crystal; space group; case; method; remark; result
gaseous Pt(acac)2⁺; -; doublet, cation of: bis(acetylacetonato)platinum; ωB97X-D3(BJ); -; "Pt Hirshfeld charge 0.59 e; Hirshfeld charge on each acetylacetonato ligand 0.21 e; unpaired spin population on platinum from Hirshfeld analysis 0.49; Hirshfeld spin population on each acetylacetonato ligand 0.25"
elementary step SiBr4* + * → SiBr3* + Br* on Mo(321); -; -; harmonic transition-state theory on rev-vdW-DF2; "this method missed its lab check on barriers; it probably has a faster way to split; no saddle, as the path falls straight to the products; a reactant or product has no intact minimum"; log10 kb (s⁻¹ per site, unit coverages) at 300 °C 0.6
amorphous oxide with a metal composition of In:Ga:Zn = 3:2:1; -; "In atom (bonded to 5 O; 3.53 Å from the defect) at an O vacancy (charge +2; the missing O was bonded to 2 In, 1 Ga and 1 Zn; nearest metals Zn at 2.5 Å, In at 2.8 Å, Ga at 2.8 Å, In at 3.3 Å and In at 3.5 Å)"; r2SCAN; "such values missed their lab check, which had only other elements; a learned potential made the glass; includes a lasting rearrangement of the glass; the sign means little, as η is near 1"; "C_Q (e²qQ/h) of ¹¹⁵In 159 MHz; quadrupole asymmetry parameter η 0.99"
low-density amorphous structure of InGaZnO4 at 5.53 grams per cubic centimetre; -; "O atom (bonded to 1 In, 1 Ga and 2 Zn; 2.60 Å from the defect) at interstitial H (charge -1; as H on metal; nearest metals Zn at 1.8 Å, In at 1.9 Å, Zn at 2.5 Å, Ga at 2.8 Å and In at 3.1 Å)"; LAK on r²SCAN geometries; "such values missed their lab check; a learned potential made the glass; usually not the lowest form at this charge"; C_Q (e²qQ/h) of ¹⁷O 3.68 MHz
amorphous In-Zn oxide (In:Zn = 1:1); -; "Zn atom (with a share of the trapped electrons; neighbours O at 1.99, 2.01 and 2.05 Å; nearest metal Zn at 2.64 Å; 1.55 Å from the defect) at an O vacancy (charge 0; the missing O was bonded to 1 In and 3 Zn; nearest metals Zn at 1.5 Å, Zn at 1.7 Å, Zn at 1.7 Å, Zn at 2.7 Å and In at 3.0 Å)"; HSE06 ΔSCF on r²SCAN geometries; "not checked against measurements; a learned potential made the glass; it may ionize in a larger cell; includes a lasting rearrangement of the glass"; ΔEB(Zn 2p) with respect to the pristine-film Zn average -0.10 eV
Ga2O3 (amorphous); -; "Ga atom (bonded to 5 O; 3.81 Å from the defect) at an O vacancy holding two H (charge +2; as one H on metal and a hydroxyl; the missing O was bonded to 3 Ga; nearest metals Ga at 1.8 Å, Ga at 1.9 Å, Ga at 2.4 Å, Ga at 3.1 Å and Ga at 3.5 Å)"; r2SCAN; "such values missed their lab check; a learned potential made the glass"; "⁷¹Ga QCC (C_Q) 15.2 MHz; quadrupole asymmetry parameter η 0.83"
hexafluorobutadiene adsorbed on bare monoclinic HfO2(-111); -; coverage 0.76 per nm², intact; r²SCAN+rVV10; "not checked against measurements; at best metastable, as a reacted form is lower in r2SCAN+rVV10"; Ead (negative values indicate attraction to the surface) -2.05 eV
Rh; Fm-3m; 1/2⟨110⟩ dislocation of 60° character, 1/2⟨110⟩(111) slip system, dislocation line along ⟨110⟩, dipole array with a core–core distance of 24 Å; PBEsol; not checked against measurements; "min. ΔV_Voronoi/V_bulk at the core -3.2 %; maximum Voronoi volumetric strain of an atom in the core, relative to bulk 7.3 %; edge-component core width (25%–75% of the slip) 10.4 Å"
gas-phase dissociation nPrOH⁺ → C2H5⁺ + CH2OH; -; parent molecule: 1-propanol; ωB97M-V//ωB97X-D3(BJ); not checked against measurements; E_diss at 0 K 1.86 eV
bixbyite In2O3; Ia-3; point defect Cu_{i}, +1 charge state, excluding phonon scattering by free carriers; PBEsol (partly with r²SCAN force constants) + T-matrix and Boltzmann transport; "the same calculation in r2SCAN missed its lab check on dopants that give free carriers; the defect's scattering is probably a little low; rough, as an atom is too loosely held to be harmonic"; "lattice thermal conductivity (LTC) with 1 × 10^17 defects/cm^3 at room temperature 12.7 W/(m·K); lattice thermal conductivity κL (300 K, 1e18 defects/cm³) 12.4 W/(m·K); κ_lat(300 K) at a defect concentration of 1×10¹⁹ cm⁻³ 10.6 W/(m·K); 300 K lattice thermal conductivity at a defect density of 1E20 cm-3 6.80 W/(m·K)"
amorphous oxide with a metal composition of In:Ga:Zn = 3:1:2; -; "Ga atom (neighbours O at 1.81, 1.83, 1.86 and 1.94 Å; nearest metal In at 2.98 Å; 5.4 Å from the defect) at an O vacancy holding one H (charge 0; as H on metal; the missing O was bonded to 3 In; nearest metals In at 2.0 Å, In at 2.2 Å, In at 2.4 Å, Zn at 3.4 Å and Zn at 3.5 Å)"; r2SCAN; "not checked against measurements; a learned potential made the glass; it may ionize in a larger cell; this method's Ga and In couplings were 30 to 70% too small in two measured radicals; the isotropic part lacks core polarization; this form is never the stable one in HSE06"; "isotropic ⁶⁹Ga hyperfine interaction A_iso 129 MHz; ⁶⁹Ga principal hyperfine coupling (smallest in magnitude) 125 MHz; intermediate-magnitude principal value of the ⁶⁹Ga hyperfine tensor 126 MHz; ⁶⁹Ga hyperfine principal value (largest in magnitude) 135 MHz"
gas-phase reaction ZrCp2Me2 + HF → ZrCp2MeF + CH4; -; -; CCSD(T)//PBE0-D3(BJ); not checked against measurements; reaction enthalpy ΔHr at T = 298 K -208.2 kJ mol⁻¹
adsorbate-free InP(110); -; "reaction Ga(C2H5)3(g) → Ga(C2H5)2* + C2H5* (dissociative adsorption; Ga(C2H5)2 goes to the P atom and C2H5 to the In atom) at two top atoms that surface each other across a trough (bare In and bare P), in-plane supercell area 1.47 nm²"; r²SCAN+rVV10; -; "Bader charge of the reacting In atom at the transition state 0.99 e; Bader charge of the reacting P atom at the transition state -0.97 e; Bader charge of the reacting Ga atom at the transition state 1.22 e; Bader charge of the reacting C atom at the transition state -0.50 e"
Heusler LuCu2In; Fm-3m; -; r2SCAN; not checked against measurements; squared intraband plasma frequency in energy units, ħ²ω_p² 28.3 eV²
loss of one I atom from adsorbed SiH2I2 to the Co/Si-terminated CoSi(100) surface, leaving SiH2I* and I*; -; -; r²SCAN+rVV10//rev-vdW-DF2; "the same calculation in rev-vdW-DF2 missed its lab check; it probably has a faster way to split; the slab's lower magnetic state isn't used"; saddle-point energy with respect to the gaseous reactant -2.60 eV
reaction CH3* → CH2* + H* on Al-terminated RuAl(100) precovered with 7.4 CH3 per nm²; -; slab cell with a surface area of 1.07 nm²; rev-vdW-DF2; -; "C–H distance in the transition state, breaking bond 1.50 Å; abs(ν_imag) at the TS, rigid slab 1284 cm⁻¹; net adsorbate charge at the transition state from Bader analysis -1.13 e; ΔE_ZPE‡ for the forward reaction -0.19 eV"
amorphous In-Ga-Zn oxide (In:Ga:Zn = 5:1:3); -; "O atom (bonded to 1 In, 1 Ga and 1 Zn; 3.73 Å from the defect) at interstitial H (charge -1; as a hydroxyl; nearest metals Zn at 2.4 Å, Zn at 2.5 Å, In at 2.5 Å, In at 2.9 Å and In at 3.3 Å)"; r2SCAN; "such values missed their lab check; a learned potential made the glass; it may ionize in a larger cell; metals trap two of the electrons, and in HSE06 such forms are almost never as stable as charge +1; includes a lasting rearrangement of the glass"; "C_Q (e²qQ/h) of ¹⁷O 5.19 MHz; quadrupole asymmetry parameter η 0.65"
electron-impact fragmentation of TeO2Br gas into the cation TeO2⁺ and the atomic anion Br⁻; -; -; ωB97M-V//ωB97X-D3(BJ); not checked against measurements; thermochemical onset at 0 K 8.15 eV
Al; Fm-3m; (111) cleavage with Se replacing Al atoms at the fracture plane, Γ_Se = 3.63 nm⁻² (1 per 4 primitive 2D cells), cell charge q = 0, cleaved between atomic planes spaced by 2.30 Å; r2SCAN; -; traction at a rigid opening displacement of 2.2 Å 1.86 GPa
amorphous phase of AlN; -; one H2 molecule, lowest-energy site in one cell, centered 1.98 Å from the nearest atom of the pristine glass, shortest contact H–Al 1.95 Å; PBE0-D3(BJ) on r²SCAN+rVV10 geometries; "not checked against measurements; a learned potential made the glass; for the intact gas, which may also react with the glass"; dissolution energy (referenced to the free gas, negative if favorable) 0.49 eV
indium-doped wurtzite AlN (8.33% of cation sites); -; (0001) film, +2% biaxial strain, one Al44In4N48 SQS; LDA; the same calculation in r2SCAN+rVV10 missed its lab check; "optical dielectric constant normal to the c-axis 4.73; ε∞ parallel to c 4.90"
NH3 adsorbed on bare zinc-blende ZnS(110); -; not dissociated, surface concentration 0.82E14 cm-2; r²SCAN+rVV10; -; "net QTAIM charge of the adsorbate 0.11 e; adsorbate-induced shift of the vacuum level -0.65 eV"
the reaction Ru(PhEt)* → Ru* + PhEt* on Ru(10-15); -; PhEt: ethylbenzene; RPBE//rev-vdW-DF2; this method puts whole depositions too far uphill; reaction energy with each species adsorbed separately 0.17 eV
amorphous In-Ga-Zn oxide (In:Ga:Zn = 2:1:1); -; Ga atom (bonded to 4 O at 1.83 to 1.91 Å), defect-free, quenched sample 6; r2SCAN; "such values missed their lab check; a learned potential made the glass"; "⁷¹Ga QCC (C_Q) -15.4 MHz; quadrupole asymmetry parameter η 0.84"